{"compound": "NbRuN2", "space_group": "Pmc21", "method": "SevenNet-0 (machine-learned potential)", "modulus of rigidity (Hill average) [GPa]": 54.50, "Hill-averaged Young's modulus [GPa]": 135.7, "VRH Poisson's ratio": 0.245, "polycrystalline longitudinal sound velocity [km s⁻¹]": 4.652, "isotropic aggregate VS [km s⁻¹]": 2.703, "Debye characteristic temperature from elastic data [K]": 386.3}
{"compound": "monoclinic AgHg2AlSe3S", "space_group": "No. 8", "method": "PBEsol", "modulus of rigidity (Hill average) [GPa]": 16.50, "Hill-averaged Young's modulus [GPa]": 45.10, "VRH Poisson's ratio": 0.367, "polycrystalline longitudinal sound velocity [km s⁻¹]": 3.455, "isotropic aggregate VS [km s⁻¹]": 1.585, "Debye characteristic temperature from elastic data [K]": 180.8}
{"compound": "AgTaSe3", "space_group": "Cmcm", "method": "PET-OMat-S (machine-learned potential)", "modulus of rigidity (Hill average) [GPa]": 27.12, "Hill-averaged Young's modulus [GPa]": 71.62, "VRH Poisson's ratio": 0.320, "polycrystalline longitudinal sound velocity [km s⁻¹]": 3.572, "isotropic aggregate VS [km s⁻¹]": 1.837, "Debye characteristic temperature from elastic data [K]": 219.5}
{"compound": "GeSn2C3", "space_group": "P3m1", "method": "MACE-MPA-0 (machine-learned potential)", "modulus of rigidity (Hill average) [GPa]": 60.57, "Hill-averaged Young's modulus [GPa]": 161.1, "elastic tensor component C11 [GPa]": 237.7, "elastic tensor component C12 [GPa]": 121.6, "elastic tensor component C13 [GPa]": 101.1, "elastic tensor component C33 [GPa]": 297.9}
{"compound": "tetragonal Mg4Zn3O7", "space_group": "No. 139", "method": "PET-OMAD-S (machine-learned potential)", "modulus of rigidity (Hill average) [GPa]": 100.8, "Hill-averaged Young's modulus [GPa]": 252.9, "elastic tensor component C11 [GPa]": 322.8, "elastic tensor component C12 [GPa]": 69.89, "elastic tensor component C13 [GPa]": 121.8, "elastic tensor component C33 [GPa]": 273.1}
{"compound": "tetragonal Al5Ni", "space_group": "No. 123", "method": "EAM (force field)", "modulus of rigidity (Hill average) [GPa]": 31.05, "Hill-averaged Young's modulus [GPa]": 82.59, "elastic tensor component C11 [GPa]": 134.0, "elastic tensor component C12 [GPa]": 56.58, "elastic tensor component C13 [GPa]": 65.50, "elastic tensor component C33 [GPa]": 93.86}
{"compound": "tetragonal LuLi5F8", "space_group": "No. 119", "method": "PBEsol", "modulus of rigidity (Hill average) [GPa]": 37.20, "Hill-averaged Young's modulus [GPa]": 96.29, "elastic tensor component C11 [GPa]": 133.4, "elastic tensor component C12 [GPa]": 44.85, "elastic tensor component C13 [GPa]": 48.71, "elastic tensor component C33 [GPa]": 152.2}
{"compound": "MgAl2Se4 spinel", "method": "MACE-MPA-0 (machine-learned potential)", "modulus of rigidity (Hill average) [GPa]": 24.86, "Hill-averaged Young's modulus [GPa]": 66.13, "elastic tensor component C11 [GPa]": 80.12, "elastic tensor component C12 [GPa]": 57.34, "elastic tensor component C44 [GPa]": 41.61, "VRH Poisson's ratio": 0.330}